Crystal  Space group  Functional  Average hole effective mass (HSE06) [m₀]
In2BrCl  Amm2  HSE06 with spin-orbit coupling where it matters, averaged at 300 K  0.31